Simulation summary

We ran PET-OMAD-S (machine-learned potential) on In₅N₂Sb₃ (Imm2) (uniaxially strained by -1.6% along [010]) and found that its ΔE vs. the undeformed cell is 1.290 meV per atom and its tension-positive uniaxial stress is -1.091 GPa.
When Hf₅TaVC₃ (P3m1) is calculated with PBEsol, the net magnetic moment μ is 0.10 μ_B/atom.
We ran HSE06 on PuIr₃B₂ (P6/mmm) (+2.4% equibiaxial strain in (0001)) and found that its net magnetic moment μ is 0.91 μ_B/atom.
When Zn₄Sn₂SeTe₅ (P3m1) is calculated with MACE-MPA-0 (machine-learned potential), the formation energy per atom is -0.26 eV atom⁻¹.
We ran SevenNet-0 (machine-learned potential) on HfIrAg (Cmcm) (on the lattice of HfIrCu) and found that its K0 is 207 GPa.
We ran rVV10 on carbon dioxide (Pbcn) (under 1.5 GPa pressure) and found that its me* is 0.73 m_0.
When FeCo₄In₅ (P4/mmm) (uniaxially strained by +1.6% along [110]) is calculated with PBEsol+DMFT, the maximum long-time d-shell magnetic moment in the paramagnetic phase is 1.745 Bohr magnetons, the largest instantaneous d-shell moment m_inst is 2.255 Bohr magnetons and the m*/m_band is 2.572.
When CHN (I4mm) (under 4 GPa pressure) is calculated with HSE06+D3, the lattice constant a is 3.860 Å, the unit-cell edge length c is 4.142 Å, the ρ is 1.455 g/cm^3 and the ⟨dNN⟩ is 1.104 Å.
We ran rVV10 on ZrTiS₆ (P-1) and found that its formation energy per atom is -1.25 eV atom⁻¹.
We ran r2SCAN+D3(BJ) on C₅H₁₃Cl₃N₂Zn (P2₁) (under 2 GPa pressure) and found that its calculated bandgap energy is 5.91 eV.
When Bi2Te3-type In2Te3 (R-3m) (at 0.5 GPa) is calculated with LDA, the density of states within about 0.2 eV of the Fermi energy is 0.309 states/eV per atom.
When layered perovskite Ca₃Ti₂O₇ (+1.5% equibiaxial strain in (001)) is calculated with rigid-ion Morse (force field), the ΔE vs. the undeformed cell is 4.555 meV per atom and the direction-averaged in-plane stress σip (positive for tension) is 3.985 GPa.